| formula | case | functional | remark | lower limit of lg(r_TiN(100)/r_SiO2) at 250 °C | lower limit of lg(r_TiN(100)/r_SiO2) at 400 °C | lower limit of lg(r_TiN(100)/r_SiO2) at 550 °C | upper bound of the log10 uptake-rate ratio of TiN(100) to SiO2 at 250 °C | upper bound of the log10 uptake-rate ratio of TiN(100) to SiO2 at 400 °C | upper bound of the log10 uptake-rate ratio of TiN(100) to SiO2 at 550 °C |
|---|---|---|---|---|---|---|---|---|---|
| bare TiN(100) versus amorphous SiO2 with 4.1 OH per nm² | initial uptake of MoO2Br2 with no inhibitor, precursor partial pressure 10 Pa | transition-state theory on rev-vdW-DF2//r2SCAN+rVV10 (no better than guessing on published processes) | this method missed its lab check on sticking probabilities; first steps on ideal surfaces, not a film's selectivity; one patch of a glass that a learned potential made; the limits are for a further step that takes 1 s or no time; the slab has a lower form; this approach missed its lab check on selectivity; uptake on TiN(100) may be too high | 3.4 | 3.8 | 4.0 | 6.5 | 6.2 | 6.0 |